Simulation summary

Task: estimate the G₀W₀@r2SCAN result for ZrHf4N4 (space group I4/m).
Answer: lifetime of electrons at 2 eV by G0W0 7.2 fs, inelastic mean free path of electrons at 2 eV by G0W0 4.0 nm, inelastic mean free path of electrons at 5 eV by G0W0 0.6 nm, lifetime of holes at 2 eV by G0W0 5.4 fs and inelastic mean free path of holes at 2 eV by G0W0 2.5 nm

Task: estimate the G₀W₀@r2SCAN result for AuRh3Ca2 (space group R-3m) (start: r²SCAN).
Answer: lifetime of electrons at 2 eV by G0W0 6.6 fs, inelastic mean free path of electrons at 2 eV by G0W0 3.0 nm, lifetime of holes at 2 eV by G0W0 2.5 fs, inelastic mean free path of holes at 2 eV by G0W0 0.74 nm and inelastic mean free path of electrons at 5 eV by G0W0 1.0 nm

Task: estimate the G₀W₀@r2SCAN result for tetragonal WSi2 (space group I4/mmm).
Answer: lifetime of electrons at 2 eV by G0W0 26.1 fs, inelastic mean free path of electrons at 2 eV by G0W0 17.1 nm, inelastic mean free path of electrons at 5 eV by G0W0 4.2 nm, lifetime of holes at 2 eV by G0W0 23.8 fs and inelastic mean free path of holes at 2 eV by G0W0 12.25 nm

Q: What does G₀W₀@r2SCAN give for Y2Se (space group Cmcm)?
A: The lifetime of electrons at 2 eV by G0W0 is 3.4 fs, the inelastic mean free path of electrons at 2 eV by G0W0 is 1.2 nm, the inelastic mean free path of electrons at 5 eV by G0W0 is 0.4 nm, the lifetime of holes at 2 eV by G0W0 is 1.0 fs and the inelastic mean free path of holes at 2 eV by G0W0 is 0.4 nm.

Q: What does G₀W₀@r2SCAN give for δ′-niobium(III) nitride (space group P6_3/mmc)?
A: The lifetime of electrons at 2 eV by G0W0 is 13.0 fs, the inelastic mean free path of electrons at 2 eV by G0W0 is 5.7 nm, the inelastic mean free path of electrons at 5 eV by G0W0 is 0.8 nm, the lifetime of holes at 2 eV by G0W0 is 4.5 fs and the inelastic mean free path of holes at 2 eV by G0W0 is 2.6 nm.

Task: estimate the G₀W₀@r2SCAN result for Ru2Mo (space group C2/m).
Answer: lifetime of electrons at 2 eV by G0W0 7.0 fs, inelastic mean free path of electrons at 2 eV by G0W0 2.67 nm, inelastic mean free path of electrons at 5 eV by G0W0 1.7 nm, lifetime of holes at 2 eV by G0W0 6.4 fs and inelastic mean free path of holes at 2 eV by G0W0 1.8 nm

Q: What does G₀W₀@r2SCAN give for Sr4Na2N (space group I4_1/amd)?
A: The lifetime of electrons at 2 eV by G0W0 is 2.9 fs, the inelastic mean free path of electrons at 2 eV by G0W0 is 0.6 nm, the inelastic mean free path of electrons at 5 eV by G0W0 is 0.2 nm, the lifetime of holes at 2 eV by G0W0 is 3.8 fs and the inelastic mean free path of holes at 2 eV by G0W0 is 0.9 nm.

Task: estimate the G₀W₀@r2SCAN result for Zr2PS (space group R3m).
Answer: lifetime of electrons at 2 eV by G0W0 4.9 fs, inelastic mean free path of electrons at 2 eV by G0W0 2.0 nm, inelastic mean free path of electrons at 5 eV by G0W0 0.6 nm, lifetime of holes at 2 eV by G0W0 4.3 fs and inelastic mean free path of holes at 2 eV by G0W0 2.1 nm

Task: estimate the G₀W₀@r2SCAN result for A15 IrNb3.
Answer: lifetime of electrons at 2 eV by G0W0 5.9 fs, inelastic mean free path of electrons at 2 eV by G0W0 2.3 nm, inelastic mean free path of electrons at 5 eV by G0W0 0.7 nm, lifetime of holes at 2 eV by G0W0 6.3 fs and inelastic mean free path of holes at 2 eV by G0W0 1.62 nm

Task: estimate the G₀W₀@r2SCAN result for SnMnPd2 (space group Fm-3m) (start: r²SCAN).
Answer: lifetime of electrons at 2 eV by G0W0 5.9 fs, inelastic mean free path of electrons at 2 eV by G0W0 1.6 nm, lifetime of holes at 2 eV by G0W0 8.5 fs, inelastic mean free path of holes at 2 eV by G0W0 2.2 nm, inelastic mean free path of electrons at 5 eV by G0W0 1.5 nm and ratio of majority to minority electrons' paths at 2 eV by G0W0 9.0

Task: estimate the G₀W₀@r2SCAN result for rock-salt TaC (space group Fm-3m).
Answer: lifetime of electrons at 2 eV by G0W0 11.9 fs, inelastic mean free path of electrons at 2 eV by G0W0 10.6 nm, inelastic mean free path of electrons at 5 eV by G0W0 2.2 nm, lifetime of holes at 2 eV by G0W0 14.6 fs and inelastic mean free path of holes at 2 eV by G0W0 9.4 nm

Q: What does G₀W₀@r2SCAN give for Nb2BS MAX phase?
A: The lifetime of electrons at 2 eV by G0W0 is 7.4 fs, the inelastic mean free path of electrons at 2 eV by G0W0 is 2.94 nm, the inelastic mean free path of electrons at 5 eV by G0W0 is 0.8 nm, the lifetime of holes at 2 eV by G0W0 is 11.0 fs and the inelastic mean free path of holes at 2 eV by G0W0 is 4.9 nm.

Q: What does G₀W₀@r2SCAN give for P-AlTi3C?
A: The lifetime of electrons at 2 eV by G0W0 is 2.8 fs, the inelastic mean free path of electrons at 2 eV by G0W0 is 0.5 nm, the inelastic mean free path of electrons at 5 eV by G0W0 is 0.5 nm, the lifetime of holes at 2 eV by G0W0 is 6.3 fs and the inelastic mean free path of holes at 2 eV by G0W0 is 1.1 nm.

Task: estimate the G₀W₀@r2SCAN result for Pt6ZrHf (space group P4/mmm).
Answer: lifetime of electrons at 2 eV by G0W0 12.0 fs, inelastic mean free path of electrons at 2 eV by G0W0 5.2 nm, inelastic mean free path of electrons at 5 eV by G0W0 0.9 nm, lifetime of holes at 2 eV by G0W0 27.7 fs and inelastic mean free path of holes at 2 eV by G0W0 13.4 nm

Task: estimate the G₀W₀@r2SCAN result for In2Ca4N (space group I4_1/amd).
Answer: lifetime of electrons at 2 eV by G0W0 8.4 fs, inelastic mean free path of electrons at 2 eV by G0W0 2.2 nm, inelastic mean free path of electrons at 5 eV by G0W0 0.3 nm, lifetime of holes at 2 eV by G0W0 5.6 fs and inelastic mean free path of holes at 2 eV by G0W0 1.3 nm

Task: estimate the G₀W₀@r2SCAN result for tungsten tetraboride (space group P6_3/mmc).
Answer: lifetime of electrons at 2 eV by G0W0 16.3 fs, inelastic mean free path of electrons at 2 eV by G0W0 12.1 nm, inelastic mean free path of electrons at 5 eV by G0W0 2.1 nm, lifetime of holes at 2 eV by G0W0 13.5 fs and inelastic mean free path of holes at 2 eV by G0W0 6.2 nm